DFT results

With PBEsol, we obtain for the (001) facet of NbSn2 (space group I4/mmm, No. 139) (slab thickness = 18.5 Å) a density of electronic states g(E) within roughly 0.2 eV on either side of the Fermi level of 0.488 states/eV per atom.
Calculations on the (001) facet of B3CV3 (space group Cmcm, No. 63) (slab thickness = 4.4 Å) with r²SCAN+D3(BJ) yield a density of electronic states g(E) within roughly 0.2 eV on either side of the Fermi level of 0.511 states/eV per atom.